{"formula": "MoW₃Se₃Te₅", "sg": "#6", "xc": "r²SCAN+D3(BJ)", "shortest distance from Se to its first shell of neighbours [Å]": 2.509, "longest distance from Se to its first shell of neighbours [Å]": 2.701}
{"formula": "MoTaSe₄", "sg": "#8", "xc": "PBE+D3(BJ)", "shortest distance from Se to its first shell of neighbours [Å]": 2.544, "longest distance from Se to its first shell of neighbours [Å]": 2.576}
{"formula": "W₄SeS₇", "sg": "#8", "xc": "r²SCAN+D3(BJ)", "shortest distance from Se to its first shell of neighbours [Å]": 2.522, "longest distance from Se to its first shell of neighbours [Å]": 2.526}
{"formula": "Ga₆Se₇", "sg": "#11", "xc": "DFT-PBEsol", "remark": "doubtful", "shortest distance from Se to its first shell of neighbours [Å]": 2.478}
{"formula": "monoclinic InSe", "sg": "#12", "xc": "PBE+D3(BJ)", "shortest distance from Se to its first shell of neighbours [Å]": 2.689, "longest distance from Se to its first shell of neighbours [Å]": 2.724}
{"formula": "P₄S₃Se₃", "sg": "#8", "xc": "PBE+D3(BJ)", "shortest distance from Se to its first shell of neighbours [Å]": 2.320, "longest distance from Se to its first shell of neighbours [Å]": 2.581}
{"formula": "W2MoS3Se3", "sg": "Cm", "xc": "PBE+D3(BJ)", "shortest distance from Se to its first shell of neighbours [Å]": 2.526, "longest distance from Se to its first shell of neighbours [Å]": 2.536}
{"formula": "PtZrSe₄", "sg": "#10", "xc": "PBE+D3(BJ)", "shortest distance from Se to its first shell of neighbours [Å]": 2.551, "longest distance from Se to its first shell of neighbours [Å]": 2.686}
{"formula": "Sn₂Hf₂S₇Se", "sg": "#8", "xc": "DFT-PBEsol", "shortest distance from Se to its first shell of neighbours [Å]": 2.669, "longest distance from Se to its first shell of neighbours [Å]": 2.709}
{"formula": "Pb₄Se₃Te", "sg": "#12", "xc": "DFT-PBEsol", "shortest distance from Se to its first shell of neighbours [Å]": 3.057, "longest distance from Se to its first shell of neighbours [Å]": 3.088}
{"formula": "VInSe₄", "sg": "#14", "xc": "DFT-PBEsol", "shortest distance from Se to its first shell of neighbours [Å]": 2.441, "longest distance from Se to its first shell of neighbours [Å]": 2.906}
{"formula": "Ge₂SeTe", "sg": "#8", "xc": "DFT-r2SCAN", "shortest distance from Se to its first shell of neighbours [Å]": 2.608, "longest distance from Se to its first shell of neighbours [Å]": 3.245}
{"formula": "Bi₂Sb₂Se₃STe₂", "sg": "#6", "xc": "PBE+D3(BJ)", "shortest distance from Se to its first shell of neighbours [Å]": 2.816, "longest distance from Se to its first shell of neighbours [Å]": 2.885}
{"formula": "Pb4SSe2Te", "sg": "C2/m", "xc": "DFT-PBEsol", "shortest distance from Se to its first shell of neighbours [Å]": 3.050, "longest distance from Se to its first shell of neighbours [Å]": 3.072}
{"formula": "NbSnS2Se2", "sg": "Cm", "xc": "r²SCAN+D3(BJ)", "shortest distance from Se to its first shell of neighbours [Å]": 2.608, "longest distance from Se to its first shell of neighbours [Å]": 2.782}
{"formula": "TaPtSe4", "sg": "C2/c", "xc": "PBE+D3(BJ)", "shortest distance from Se to its first shell of neighbours [Å]": 2.494, "longest distance from Se to its first shell of neighbours [Å]": 2.659}